- BH3 adsorbed on bare C54-TiSi2(001), coverage 0.64 per nm², intact: r²SCAN+rVV10 (remark: not checked against measurements; the thin slab distorts; counts from the monomer, though the vapour can be largely dimers; the surface is metastable, as it has a lower form; a bond of the surface opens) adsorption energy (negative if bound) -2.29 eV
- SnCl4 on hydroxylated monoclinic HfO2(-111) with 2.3 terminal and 2.3 bridging OH per nm², intact molecule, surface coverage 0.76 nm^-2: RPBE-D3//r²SCAN+rVV10 (remark: not checked against measurements; a bond of the surface opens) adsorption energy (negative if bound) -1.51 eV
- SiMeCl3 adsorbed on bare cubic TaN(100), distorted, intact molecule, surface coverage 0.65 nm^-2: r²SCAN+rVV10 (remark: this method missed its lab check; the thin slab distorts; the surface is metastable, as it has a lower form; at best metastable, as a reacted form is lower in r2SCAN+rVV10) adsorption energy (negative if bound) -2.79 eV
- Si(OEt)4 adsorbed on Ge(100)-(2×1), with one H on each dimer atom, intact molecule, surface coverage 0.78 nm^-2: HSE06-D3//r²SCAN+rVV10 (remark: not checked against measurements) adsorption energy (negative if bound) -0.71 eV
- TiBr4(ads) on Si0.5Ge0.5(100)-(2×1)-H, with two H per dimer, one on each atom, intact molecule, surface coverage 0.82 nm^-2: ωB97M-V//r²SCAN+rVV10 (remark: not checked against measurements; one random arrangement of the alloy) adsorption energy (negative if bound) -0.53 eV
- adsorbed SiH2I2 on clean InP(110), intact molecule, surface coverage 0.68 nm^-2: ωB97M-V//r²SCAN+rVV10 (remark: the same calculation in r2SCAN+rVV10 missed its lab check; at best metastable, as a reacted form is lower in r2SCAN+rVV10) adsorption energy (negative if bound) -1.04 eV
- SiBr2Cl2 adsorbed on the (10-12) facet of TaSi2 with Si as the terminating layer: optB88-vdW//rev-vdW-DF2 (remark: the same calculation in rev-vdW-DF2 missed its lab check) adsorption energy (negative if bound) -0.59 eV, formation energy (against HCl(g), SiH4(g), HBr(g) and H2(g)) -3.76 eV
- Ni(dmap)2 adsorbed on Al/Ni-terminated NiAl(110) precovered with 12.2 Al per nm², 1.64 nm² cell, dmap: 1-dimethylamino-2-propoxide: optB88-vdW//rev-vdW-DF2 (remark: the same calculation in rev-vdW-DF2 missed its lab check on clean surfaces) adsorption energy (negative if bound) -2.04 eV, change in adsorption energy from the clean surface (positive if weaker) 0.30 eV
- Zr(NEtMe)4 adsorbed on Si(100)-(2×1), with one H on each dimer atom, intact molecule, surface coverage 0.42 nm^-2: ωB97M-V//r²SCAN+rVV10 (remark: not checked against measurements) adsorption energy (negative if bound) -0.88 eV
- atomic Cl adsorbed on bare zinc-blende ZnS(110), coverage 0.82 per nm²: rev-vdW-DF2//r²SCAN+rVV10 (remark: the same calculation in r2SCAN+rVV10 missed its lab check; the gap nearly closes, so it's sensitive to the cell and method) adsorption energy (negative if bound) -1.59 eV, adsorption energy (against half a free Cl2 molecule) -0.18 eV
- SiH3N(CH3)2 on the (321) surface of molybdenum: RPBE//rev-vdW-DF2 (remark: the same calculation in rev-vdW-DF2 missed its lab check; some starts fell apart, so it may be short-lived) adsorption energy (negative if bound) -1.71 eV, formation energy (against CH4(g), NH3(g), SiH4(g) and H2(g)) 0.42 eV
- SiH2(NHtBu)2 adsorbed on fluorinated β-Ga2O3(010), with 2.9 terminal F and 8.7 bridging F per nm², coverage 0.49 per nm², intact: RPBE-D3//r²SCAN+rVV10 (remark: not checked against measurements; the surface is metastable, as it has a lower form; at best metastable, as a reacted form is lower in r2SCAN+rVV10; a bond of the surface opens) adsorption energy (negative if bound) -1.77 eV
- NH3 adsorption complex on clean Al(111), intact molecule, surface coverage 0.91 nm^-2: r²SCAN+rVV10 (remark: this method missed its lab check) adsorption energy (negative if bound) -0.78 eV
- NbCl5 adsorption complex on clean W(110), intact molecule, surface coverage 0.88 nm^-2: r²SCAN+rVV10 (remark: this method missed its lab check; at best metastable, as a reacted form is lower in r2SCAN+rVV10) adsorption energy (negative if bound) -4.89 eV
- CH3N(CH3)CH2C(CH3)O on Al-terminated θ-CuAl2(001): RPBE//rev-vdW-DF2 (remark: the same calculation in rev-vdW-DF2 missed its lab check) adsorption energy (negative if bound) -1.40 eV, formation energy (against CH4(g), H2O(g), NH3(g) and H2(g)) 4.97 eV
- H2 adsorbed on Ni/Si-terminated NiSi(111) precovered with 5.2 H per nm², 1.16 nm² cell: rev-vdW-DF2 (remark: this method missed its lab check on clean surfaces; the search may have missed a lower arrangement of the layer) adsorption energy (negative if bound) -0.08 eV
- CH3CCH on the (0001) surface of ruthenium: rev-vdW-DF2 (remark: this method missed its lab check) adsorption energy (negative if bound) -3.10 eV, formation energy (against CH4(g) and H2(g)) 1.73 eV
- adsorbed B2H6 on clean MgO(100), intact molecule, surface coverage 0.71 nm^-2: HSE06-D3//r²SCAN+rVV10 (remark: not checked against measurements; at best metastable, as a reacted form is lower in r2SCAN+rVV10) adsorption energy (negative if bound) -0.45 eV
- NiCp2 adsorbed on α-cristobalite SiO2(101) with 2.4 OSiMe3 and 2.4 OH per nm², coverage 0.61 per nm², intact: ωB97M-V//r²SCAN+rVV10 (remark: not checked against measurements; one of several forms of this termination; at best metastable, as a reacted form is lower in r2SCAN+rVV10) adsorption energy (negative if bound) -0.53 eV
- ZnEt2 adsorbed on amorphous Si2N2O with 1.7 NH2, 3.4 OH and 3.4 NH per nm², coverage 0.85 per nm², intact: r²SCAN+rVV10 (remark: not checked against measurements; one small patch, and a learned potential made the glass; the surface is metastable, as it has a lower form) adsorption energy (negative if bound) -0.82 eV
- EtOH adsorbed on hydroxylated anatase TiO2(001), with 4.7 terminal OH per nm², coverage 0.78 per nm², intact: rev-vdW-DF2//r²SCAN+rVV10 (remark: not checked against measurements; the real surface's reconstruction is left out) adsorption energy (negative if bound) -0.69 eV
- NO adsorption on isolated single-layer h-BN without a substrate, intact molecule, surface coverage 0.74 nm^-2: r²SCAN+rVV10 (remark: not checked against measurements) adsorption energy (negative if bound) -0.15 eV
- NO adsorption complex on clean Ti(0001), intact molecule, surface coverage 0.84 nm^-2: r²SCAN+rVV10 (remark: this method missed its lab check; the slab's magnetism is unchecked; the slab's magnetism is probably much exaggerated; at best metastable, as a reacted form is lower in r2SCAN+rVV10) adsorption energy (negative if bound) -5.86 eV
- SiCl3-adsorbed hydroxylated α-Al2O3 (0001) surface, 15.3 bridging OH groups/nm², intact molecule, surface coverage 0.73 nm^-2: RPBE-D3//r²SCAN+rVV10 (remark: not checked against measurements; a bond of the surface opens) adsorption energy (negative if bound) -0.90 eV